1. Br₃Cs₄P₃ in Cm, no. 8: DFT (PBE) mean distance from the Cs site to its first shell of neighbours 3.702 Å